Computed values

RuCo2PtAl4 (R-3m), V_Co^0, pure-element reservoirs, 32-atom supercell / HSE06 hybrid DFT (remark: doubtful: it includes the strain energy of another functional's geometry) / formation energy E_f: 0.62 eV
Pd6ZnBi (P4/mmm), Zn_Bi^0, pure-element reservoirs, 32-atom supercell / r2SCAN meta-GGA / formation energy E_f: 0.15 eV
Cr2GaSe4 (Fd-3m), Ga_Se^0, pure-element reservoirs, 28-atom supercell / r2SCAN+rVV10 (remark: doubtful: it includes the strain energy of another functional's geometry) / formation energy E_f: 2.33 eV
Ti4Co7Ge3Si3 (R3m), neutral Ge-on-Co antisite (6-fold site), 34-atom cell, from the pure elements / MACE-MPA-0 (machine-learned potential) / formation energy E_f: 3.72 eV
TaW2Mo (Pmmm), V_W^0 (next to 4 Mo and 4 W), pure-element reservoirs, 32-atom supercell / PET-OMat-S (machine-learned potential) / formation energy E_f: 4.47 eV
Sc3Ag3InSe8 (R-3m), neutral In-on-Sc antisite, 30-atom cell, from the pure elements / DFT (PBEsol) / formation energy E_f: 2.92 eV
Al8As3Sb5 (Pm), As_Sb^0 (site 1 of 4), pure-element reservoirs, 64-atom supercell / HSE06 hybrid DFT (remark: doubtful: it includes the strain energy of another functional's geometry) / formation energy E_f: -0.67 eV
H8CdCuO4Cl4 (P-1), Cd_i^0, pure-element reservoirs, 36-atom supercell / vdW-DF-cx (remark: doubtful: it includes the strain energy of another functional's geometry) / formation energy E_f: -1.52 eV
Ga6P4SbAs (C222), As_P^0 (site 2 of 2), pure-element reservoirs, 48-atom supercell / HSE06 hybrid DFT / formation energy E_f: 0.05 eV
TlIn4I5 (R-3m), V_In^0 (site 1 of 2), pure-element reservoirs, 30-atom supercell / PET-OMat-S (machine-learned potential) / formation energy E_f: 0.42 eV
Cu3SbSe4 (P-43m), V_Sb^0, pure-element reservoirs, 32-atom supercell / r2SCAN+rVV10 / formation energy E_f: 2.00 eV
Ni2SnSb (P-6m2), V_Sn^0, pure-element reservoirs, 32-atom supercell / r2SCAN meta-GGA / formation energy E_f: 2.50 eV